DFT results

| Crystal | Symmetry | System | Theory | Remark | Result |
|---|---|---|---|---|---|
| NbN | P$\bar{6}$m2, hexagonal | Vac$_\text{Nb}^{×}$ | RPBE on r²SCAN geometries | not checked against measurements | defect formation energy with the Nb chemical potential set to bulk Nb 3.07 eV |
| Ru(0001) with adsorbed CH$_2$CHO | - | - | rev-vdW-DF2 | this method missed its lab check | formation energy referenced to gas-phase CH$_4$, H$_2$O and H$_2$ 1.45 eV |
| ZrC | Fm$\bar{3}$m, cubic | Vac$_\text{C}^{×}$ | r2SCAN meta-GGA | not checked against measurements | formation energy with μ$_C$ = μ$_C$(diamond) 1.14 eV |
| adsorbed B atom on the Si-terminated IrSi(011) surface (axes b < a < c) | - | - | r²SCAN+rVV10//rev-vdW-DF2 | the same calculation in rev-vdW-DF2 missed its lab check | ΔE$_f$ [BH$_3$(g)/H$_2$(g) reference] -0.01 eV |
| O_i defect in amorphous In-Ga-Zn oxide, cation ratio In:Ga:Zn = 10:1:1 | - | at a site where it rests at charge 0 as a peroxide ion, with O bonded to Ga at 1.87 Å, In at 2.24 Å, and O bonded to In at 2.21 Å, In at 2.30 Å, Fermi level at the conduction band minimum, against ½O2 | r2SCAN meta-GGA | a learned potential made the glass; not checked against measurements, and a related check on crystals missed; a single hole may be bound too weakly; one site in one model | defect formation energy E^f[X^q] for q = -1 1.12 eV |
| interstitial hydrogen in low-density amorphous InGaZnO$_4$ (5.24 g/cm³) | - | mean over sites, Fermi level at the conduction band minimum, against ½H2 | HSE06 (relaxed in HSE06) | a learned potential made the glass; not checked against measurements | defect formation energy E^f[X^q] for q = +1 -0.59 eV; E$_{form}$ at charge -1 (only hydride sites included at charge -1) 0.82 eV |
| Ta vacancy in amorphous Ni$_{50}$Ta$_{50}$ | - | mean over sites | RPBE on r²SCAN geometries | not checked against measurements; a learned potential made the glass; only 2 sites gave a value; sites were chosen for an easy hop of the host's atom | formation energy under Ta-rich conditions (μ_Ta set to bulk Ta) 2.10 eV |
| iPr-amd adsorbed on Ni-terminated δ-Ni2Si(100) (axes b < a < c) | - | iPr-amd: N,N'-diisopropylacetamidinate | r²SCAN+rVV10//rev-vdW-DF2 | the same calculation in rev-vdW-DF2 missed its lab check | formation energy referenced to gas-phase CH$_4$, NH$_3$ and H$_2$ 5.69 eV |
| Al(CH$_3$CH(CH$_2$)CH$_3$)Br adspecies on (111)-oriented Al$_3$Sc ending in a mixed Al/Sc layer | - | - | r²SCAN+rVV10//rev-vdW-DF2 | the same calculation in rev-vdW-DF2 missed its lab check | E$_{form}$ using solid Al and HBr, CH$_4$ and H$_2$ gases as references 0.18 eV |
| CHCC adsorbed on Si-terminated TaSi2(10-12) | - | - | optB88-vdW//rev-vdW-DF2 | the same calculation in rev-vdW-DF2 missed its lab check; the surface itself rearranges | ΔE$_f$ [CH$_4$(g)/H$_2$(g) reference] 3.57 eV |
| H adatom on Mo(110) precovered with 9.1 O atoms per nm² | - | 1.75 nm² cell | r²SCAN+rVV10//rev-vdW-DF2 | the same calculation in rev-vdW-DF2 missed its lab check on clean surfaces | E$_{form}$ (ref. H$_2$(g)) -0.66 eV |
| c-CCHCHCHCHCH adsorbed on the Si-terminated h-MoSi$_2$(10$\bar{1}$1) surface | - | - | rev-vdW-DF2 | this method missed its lab check | ΔE$_f$ [CH$_4$(g)/H$_2$(g) reference] 6.05 eV |
| Pt(111) with adsorbed PF | - | - | r²SCAN+rVV10//rev-vdW-DF2 | the same calculation in rev-vdW-DF2 missed its lab check | formation energy referenced to gas-phase HF, PH$_3$ and H$_2$ -3.18 eV |
| interstitial O in amorphous In-Zn oxide (In:Zn = 1:1) | - | mean over sites, Fermi level at the conduction band minimum, against ½O2 | HSE06 hybrid DFT | a learned potential made the glass; not checked against measurements, and a related check on crystals missed | defect formation energy E^f[X^q] for q = 0 0.83 eV; defect formation energy E^f[X^q] for q = -2 -0.29 eV |
| one N atom replacing one O atom in amorphous Ga-Zn oxide (Ga:Zn atomic ratio 1:1) | - | at an O site originally bonded to Ga at 1.84 Å, Ga at 1.86 Å, Zn at 1.94 Å, Fermi level at the conduction band minimum, against ½N2 and ½O2 | HSE06 hybrid DFT | a learned potential made the glass; not checked against measurements, and a related check on crystals missed; one site in one model | defect formation energy E^f[X^q] for q = +1 5.96 eV; defect formation energy E^f[X^q] for q = -1 3.74 eV |
| Mo(CH3C(CH2)(CH3)N)((CH3)3CN) adsorbed on Si-terminated Mo3Si(110) | - | - | rev-vdW-DF2 | this method missed its lab check | E$_{form}$ using solid Mo and CH$_4$, NH$_3$ and H$_2$ gases as references 4.71 eV |